First-principles data

Within r2SCAN0, monoclinic HfZrTi2O8 (Pm) (remark: doubtful: it includes the strain energy of another functional's geometry) is found to have a mixing enthalpy with respect to Pmc21 ZrTiO4 and Pmc21 HfTiO4 of 0.099 meV/atom.